{"formula": "CO2 phase I", "case": "-1.5% uniaxial strain along [110]", "xc": "HSE06+D3", "calculated E_g (direct) [eV]": 8.551}
{"formula": "C7BrF4N", "sg": "No. 33", "case": "at 2 GPa", "xc": "revM11", "calculated E_g (direct) [eV]": 9.184}
{"formula": "LaCsSe2", "sg": "No. 166", "xc": "HSE06", "calculated E_g (direct) [eV]": 3.278, "hole effective mass m_h* harmonically averaged over directions [m₀]": 0.611}
{"formula": "Zn2SiSe4", "sg": "Fd-3m", "case": "on the lattice of Ni2SiSe4", "xc": "r2SCAN", "calculated E_g (direct) [eV]": 0.377}